Calculated properties

r2SCAN run on Co5Ni2 (space group C2/m), (112) surface finished: vacuum work function = 4.98 eV
r2SCAN run on Mg2Sc2O5 (space group P21/c, No. 14) finished: mass density = 3.91 g cm⁻³, energy above the convex hull of competing phases = 59 meV/atom, E_coh = 6.26 eV atom⁻¹